## Ta$_2$NbSe$_2$S$_4$ in #156
r²SCAN+rVV10 results
normalized first moment of the occupied S 3p projected density of states about E$_F$: -3.39 eV

## Cu$_2$HgF$_4$ in #15
r2SCAN results
ρλ along the worst axis: 111 ×10⁻¹⁶ Ω m²
degree of spin polarization of the current: 21 %

## SrLaSi$_2$ in #38
r2SCAN results
cell volume per atom: 26.6 Å³/atom

## Mg$_3$Pt$_3$In in #166
r2SCAN results
total DOS at the Fermi energy calculated with SOC: 0.42 per eV per atom

## V3C2P in P63/mmc
r2SCAN results
cell volume per atom: 10.3 Å³/atom

## Li$_5$PuO$_6$ in #12
r²SCAN+U results
cell volume per atom: 9.4 Å³/atom

## CaAgScSe$_3$ in #63
r2SCAN results
V$_{zz}$ at the Sc nucleus: 2.41 ×10²¹ V/m²
scandium electric field gradient (EFG) asymmetry parameter: 0.06
Sc NQCC (absolute value): 12.8 MHz
highest nuclear quadrupole resonance frequency of scandium: 2.75 MHz

## K$_2$Li$_2$GeO$_4$ in #2
HSE06 results
calculated band gap: 5.37 eV